| formula | symmetry | functional | cell volume per atom [Å³/atom] |
|---|---|---|---|
| B3ON2F | Cm | r²SCAN+rVV10 | 9.8 |
| LiScAl2 | Fm-3m | r²SCAN+rVV10 | 17.6 |
| Al2Ti5N3 | R-3m | r2SCAN meta-GGA | 12.3 |
| Au6Sn7Si3P12 | Cmm2 | r²SCAN+rVV10 | 20.9 |
| LaY3BiTe3 | Pm-3m | r2SCAN meta-GGA | 31.2 |
| CrMnSi4 | P4/mmm | r2SCAN meta-GGA | 11.6 |
| Ti3Mo | Immm | r2SCAN meta-GGA | 16.6 |
| PaNb3O10 | P6/mmm | r²SCAN+rVV10 | 13.3 |